Computed values

Within PBE+D3(BJ), Al8Te2Se5S in Pm is found to have an average Al-site bond length (4 nearest neighbors) of 2.510 angstrom.

Al6PAs5 in Cm was studied in r²SCAN, where its average Al-site bond length (4 nearest neighbors) equals 2.444 angstrom.

Within GGA-PBEsol, Al7P4As3 in Cm is found to have an average Al-site bond length (4 nearest neighbors) of 2.408 angstrom.

AlGa2BN4 in Pm was studied in GGA-PBE, where its average Al-site bond length (4 nearest neighbors) equals 1.865 angstrom.

Within GGA-PBE, Al4Ga4P5As3 in Cm is found to have an average Al-site bond length (4 nearest neighbors) of 2.417 angstrom.

ScAlGa2N4 in Pm was studied in GGA-PBEsol, where its average Al-site bond length (4 nearest neighbors) equals 1.924 angstrom.

Within GGA-PBEsol, Al4PSb3 in Cm is found to have an average Al-site bond length (4 nearest neighbors) of 2.597 angstrom.

ordered AlSe0.625S0.375 in Cm was studied in r²SCAN+D3(BJ), where its average Al-site bond length (4 nearest neighbors) equals 2.436 angstrom.

Within GGA-PBEsol, ordered In0.5Al0.5N in Cm is found to have an average Al-site bond length (4 nearest neighbors) of 1.932 angstrom.

Within GGA-PBEsol, lacunar spinel Mo4AlS8 in F-43m (remark: doubtful) is found to have an average Al-site bond length (4 nearest neighbors) of 2.269 angstrom.

Within GGA-PBEsol, AlGa5P6 in Cm is found to have an average Al-site bond length (4 nearest neighbors) of 2.362 angstrom.

Al4TeSeS2 in Pm was studied in GGA-PBEsol, where its average Al-site bond length (4 nearest neighbors) equals 2.466 angstrom.

ZnAl6SiN8 in Pm was studied in GGA-PBEsol, where its average Al-site bond length (4 nearest neighbors) equals 1.893 angstrom.

Al6Te2Se3S in Cm was studied in r²SCAN+D3(BJ), where its average Al-site bond length (4 nearest neighbors) equals 2.514 angstrom.

ordered AlP0.6As0.4 in Cm was studied in GGA-PBEsol, where its average Al-site bond length (4 nearest neighbors) equals 2.405 angstrom.

Within GGA-PBEsol, In5AlN6 in Cm is found to have an average Al-site bond length (4 nearest neighbors) of 1.955 angstrom.

Al4P2AsSb in Cm was studied in GGA-PBEsol, where its average Al-site bond length (4 nearest neighbors) equals 2.466 angstrom.

Within r²SCAN, Al6P5As in Cm is found to have an average Al-site bond length (4 nearest neighbors) of 2.384 angstrom.